Compound	Space group	Case	Functional	Remark	Result	expt.
PH3 on a Ge(100)-(2×1) slab whose dimers each hold one OH and one H, with all OH on the same side of the row	-	coverage 0.78 per nm², intact	ωB97M-V//r²SCAN+rVV10	not checked against measurements	ΔE_ads (negative means binding) -0.32 eV	-
NbO	Pm-3m	-	DFT-r2SCAN	-	lattice constant a 4.217 Å	a = 4.203 Å
bare TiN(100)	-	Cl atom (bonded to Si, and to Ti of the surface; one of 3 alike) of intact adsorbed SiHCl3, coverage 0.86 per nm²	PBEsol ΔSCF on r²SCAN+rVV10 geometries	not checked against measurements; at best metastable, as a reacted form is lower	ΔEB(Cl 2p3/2) relative to Si-bonded Cl in SiHCl3 gas with the surface's pre-adsorption work function added -3.92 eV	-
one Cr atom on free-standing graphene with a divacancy whose 4 rim atoms are replaced by N and O in turn	-	where it lands	r²SCAN+rVV10	-	net atomic charge of Cr from Bader analysis 1.40 e; shortest Cr–N distance d_min 1.93 Å; shortest Cr–O distance d_min 1.94 Å	-
added oxygen atom in amorphous Al60Ti40	-	in one cell, at the most stable site, with nearby atoms Ti 1.95, Ti 1.99, Ti 2.08, Ti 2.14, Ti 2.20 Å away, without zero-point energy	RPBE on rescaled r²SCAN geometries	not checked against measurements; a learned potential made the glass	solution energy per atom at the most stable site relative to triplet O2 gas -4.31 eV	-
gas-phase dissociative ionization e⁻ + GaMe2(NH2) → GaMe(NH2) + CH3⁺ + 2 e⁻	-	-	r²SCAN-D4//ωB97X-D3(BJ)	not checked against measurements	thermodynamic threshold energy at 0 K 13.17 eV	-
gas-phase electron-impact dissociative ionization WCl(NH2) + e⁻ → Cl⁺ + W(NH2) + 2e⁻	-	-	CCSD(T)//ωB97X-D3(BJ)	not checked against measurements; a ground state's spin is unsure	thermodynamic threshold energy at 0 K 17.42 eV	-
gas-phase ion-pair formation e⁻ + GeCl4(PMe3) → GeCl4⁻ + PMe3⁺ + e⁻	-	-	r²SCAN-D4//ωB97X-D3(BJ)	not checked against measurements	thermodynamic threshold energy at 0 K 5.93 eV	-
freestanding (100)-oriented film of θ-phase Al2O3 (C2/m, 4 cation layers thick)	-	indexed on a 11.8 × 2.9 × 5.6 Å cell, bare	r²SCAN+rVV10	the same calculation in HSE06 missed its lab check; the k-mesh can miss a band edge	IP (bulk VBM, average of both sides) 7.05 eV	-
EtCOOH adsorbed on α-cristobalite SiO2(101) with 4.9 single silanols per nm²	-	coverage 0.61 per nm², intact	r²SCAN+rVV10	-	adsorption-induced deformation energy of the surface 0.25 eV; deformation energy of the adsorbate 0.10 eV; interaction energy between the deformed adsorbate and the deformed surface -1.34 eV; nonlocal dispersion component of E_ads -0.26 eV	-
N on O's site in amorphous In-Ga-Zn oxide (In:Ga:Zn = 4:1:1)	-	at an O site originally bonded to In at 2.07 Å, In at 2.10 Å, In at 2.23 Å	HISS	a learned potential made the glass; not checked against measurements, and a related check on crystals missed; one site in one model	transition level (+/-) below Ec 0.35 eV; transition level (+/-) above Ev 2.75 eV	-
polar orthorhombic (Pca21) HfO2 with In on 6.25% of the cation sites and compensating vacancies on 1.56% of the O sites	-	stress-free, one quasi-random Hf30In2O63 cell, uniform polarization reversal with oxygen crossing the cation planes, through Pbcm	r²SCAN+rVV10	not checked against measurements	barrier height for polarization switching 180.3 meV per formula unit; energy of the polarization-reversed state with respect to the starting state, for a fixed dopant arrangement 11.9 meV per formula unit; spontaneous polarization Ps (half the switched charge along c) 68.4 μC cm⁻²	-
gaseous OsI2	-	name: osmium diiodide	CCSD(T)//ωB97X-D3(BJ)	not checked against measurements	vertical IE 8.60 eV; adiabatic IP 8.56 eV; adiabatic electron affinity (EA_a) 2.88 eV	-
perovskite modification of BaSnO3	-	(001) film at +3% biaxial strain, space group Fmmm	HSE06 on r²SCAN+rVV10 geometries	not checked against measurements; its symmetry isn't settled	calculated electronic band gap 2.09 eV	-
cubic NiAl	Pm-3m	step running along the [001] direction on the (110) facet, unreconstructed, one layer high, from the vicinal (430) surface with terraces 14.2 Å wide, lowest-energy edge termination in PBEsol at midway chemical potentials, whose least coordinated atom is Al with 8 neighbours, with 0.5 more Al atoms per period than the crystal and its terraces would have, for the Ni atom with 13 neighbours within 2.98 Å	DFT-PBEsol	-	outward displacement from the bulk position normal to the vicinal surface 0.08 Å; mean bond-length relaxation (d − d_bulk)/d_bulk 0.8 %; occupied d-band center relative to the Fermi level -2.32 eV	-
the reaction CH3CCH* → CH2CCH* + H* on Al/Sc-terminated Al3Sc(111)	-	-	rev-vdW-DF2	-	C-H separation at the saddle point for the dissociating bond 1.71 Å; rigid-slab imaginary frequency at the first-order saddle point, given as a positive number 870 cm⁻¹; net Bader charge of the adsorbate at the transition state -2.23 e; zero-point energy contribution to the forward activation barrier -0.17 eV	-
unsupported 3-cation-layer (001) slab cleaved from ferroelectric o-HfO2 (Pca21)	-	polar axis c, with 1 × (OH⁻ added on the positive face and H⁺ added on the negative face) per 26 Å² cell	r²SCAN+rVV10	not checked against measurements	mid-film polar off-centering as a proportion of bulk, measured along the bulk off-centering direction 113 %; magnitude of the in-plane cation off-centering relative to the anions at the slab center 0.025 Å; cation off-centring towards the positive face, measured relative to the anions at the film centre 0.326 Å	-
gadolinium-doped Hf0.5Zr0.5O2 in the polar Pca2_1 phase, Gd on 6.25% of cation sites with compensating V_O on 1.56% of O sites	-	(111) film at +1% biaxial strain, one quasi-random Hf15Zr15Gd2O63 cell	r²SCAN+rVV10	-	volume per cation site 34.33 Å3; average anion off-centering along the polar direction, relative to the fluorite sites 0.265 Å; mean in-plane stress (tensile positive) 3.6 GPa	-
antipolar Pbca polymorph of HfO2 co-substituted with lanthanum (6.25% of metal sites) and gadolinium (6.25% of metal sites) and compensated by oxygen vacancies (3.12% of oxygen sites)	-	stress-free, one quasi-random Hf28La2Gd2O62 cell	DFT (LDA)	not checked against measurements	shortest pseudocubic lattice parameter 5.061 Å; second-longest pseudocubic lattice parameter 5.070 Å; long-axis lattice parameter of the pseudocubic cell 5.187 Å	-
amorphous In-Ga oxide (In:Ga = 2:1)	-	O atom (bonded to 2 In and 1 Ga; 3.64 Å from the defect) at an O vacancy holding two H (charge +2; as one H on metal and a hydroxyl; the missing O was bonded to 3 In and 1 Ga; nearest metals In at 2.1 Å, Ga at 2.1 Å, In at 2.4 Å, In at 2.6 Å and In at 3.3 Å)	DFT-r2SCAN	such values missed their lab check; a learned potential made the glass	C_Q (e²qQ/h) of ¹⁷O 5.13 MHz; EFG asymmetry parameter η 0.44	-
Si-rich hydrogenated amorphous silicon nitride (a-SiN:H, 13 at.% H, Si52N56H16 supercell)	-	reaction Si-Si + H2O → Si-OH + H-Si of one molecule with one Si-Si bond, mean over 3 typical bonds	PBE0-D3(BJ) on r²SCAN+rVV10 geometries	the same calculation in r2SCAN+rVV10 missed its lab check on reaction energies; the glass is a bond-switching model; many such bonds gave no path; at some sites the attacked bond doesn't fully break	E(product) − E(empty glass) − E(free molecule) -0.05 eV	-
gaseous SiF(SH)	-	name: fluoro(sulfanyl)silicon	ωB97M-V without VV10//ωB97X-D3(BJ)	-	dipole moment μ 1.60 D	-
hafnon (HfSiO4)	-	Cu_{i}, in the lowest form on its migration path	DFT-PBEsol	not checked against measurements	trace of the relaxation volume tensor for q = +2, EF at the VBM 7.8 Å3; relaxation volume at charge +2, Fermi level at the bottom of the conduction band 15.2 Å3	-
amorphous In-Ga-O with In:Ga = 1:5	-	O atom (bonded to 3 Ga; 2.99 Å from the defect) at an O vacancy holding one H (charge -1; as H on metal; the missing O was bonded to 1 In and 2 Ga; nearest metals Ga at 1.9 Å, In at 2.0 Å, Ga at 2.4 Å, Ga at 3.4 Å and Ga at 3.6 Å)	DFT-r2SCAN	not checked against measurements; a learned potential made the glass; metals trap two of the electrons, and in HSE06 such forms are almost never as stable as charge +1; without the cell's charged background, about 0.2 eV higher per unit of positive charge; with the core hole its sign may differ	initial-state O 1s core-level shift (CLS) from the mean O binding energy in the defect-free film -0.32 eV; initial-state O 1s core-level binding energy shift relative to the same atom in the defect-free structure -0.06 eV	-
cubic WN	Pm-3m	Ru solute, rich limits set by the pure elements or spontaneous vacancies, ignoring other compounds	PBEsol on r²SCAN geometries	not checked against measurements; this route is in doubt	Q_int (equilibrium, W-rich, from the most stable site) 5.27 eV; Q_int (equilibrium, N-rich, from the most stable site) 6.36 eV	-
gas-phase addition of SiH2Cl2 to MoO2I2 to form MoO(SiH2ClO)ClI2	-	-	transition-state theory with Eckart tunneling on CCSD(T)//ωB97X-D3(BJ)	not checked against measurements; may be far slower at low pressure; its basis overbinds saddles with such heavy atoms, so the barrier is probably too low	log10 k_HPL at 100 °C (k in cm³/molecule/s) -27.0; log10 k_HPL at 200 °C (k in cm³/molecule/s) -24.5; log10 k_HPL at 300 °C (k in cm³/molecule/s) -22.9; log10 k_HPL at 400 °C (k in cm³/molecule/s) -21.8	-
reaction cyclo[C(C(C)(CH2))CCC(CH2)CHCH]* → cyclo[C(CC)CCC(CH2)CHCH]* + CH2* on Ru(10-15)	-	-	harmonic transition-state theory on rev-vdW-DF2	this method missed its lab check on barriers	log10 of the forward rate constant in s⁻¹ at 200 °C -1.4; log10 of the forward rate constant in s⁻¹ at 300 °C 1.2; log10 of the forward rate constant in s⁻¹ at 400 °C 3.0; log10 of the reverse reaction rate per site in s⁻¹ at unit coverages and 300 °C 2.9	-
coherent, periodic (111) multilayer of perovskite-phase SrTiO3 and CaHfO3	-	2 and 2 cation planes in turn, stress-free	DFT-PBEsol	not checked against measurements	relative energy ΔE referenced to 0.5 perovskite SrTiO3 and 0.5 perovskite CaHfO3 108.0 meV per formula unit	-
gas-phase reaction SiH3Me + HF → SiH2MeF + H2	-	-	r²SCAN-D4//PBE0-D3(BJ)	-	ΔH_298K for the reaction -128.2 kJ/mol	-
BH2* → BH* + H* on Ir(111)	-	-	RPBE//rev-vdW-DF2	-	activation energy from the adsorbed reactant 0.00 eV	-
GaN(1-100)–SiO2 interface structure	-	Ga atom (bonded to 1 H at 1.52 Å and 3 N at 1.97 to 1.99 Å; 0.7 Å into the GaN from the interface) in a stack	HSE06 ΔSCF	atoms' shifts narrowly missed their lab check; one small model of the interface	ΔBE(Ga 2p) vs. the GaN interior mean -0.41 eV	-
4H-SiC	P63mc	Ag on Si's site, on the hexagonal site of Si, net spin 1 μB at charge -2 and 0 μB at charge -3, in a metastable form at charge -3	DFT-HSE06	such values missed their lab check	Franck–Condon relaxation energy in charge state -2 after a vertical transition from charge state -3 0.26 eV; dimensionless Huang–Rhys coupling constant S for the defect relaxing in charge state -2 from its charge -3 geometry 3.5; effective phonon energy ħΩ in charge state -2, along the -2/-3 configuration coordinate 63 meV; Franck–Condon relaxation energy in charge state -3 after a vertical transition from charge state -2 0.27 eV; dimensionless Huang–Rhys coupling constant S for the defect relaxing in charge state -3 from its charge -2 geometry 3.5; effective phonon energy ħΩ in charge state -3, along the -2/-3 configuration coordinate 66 meV	-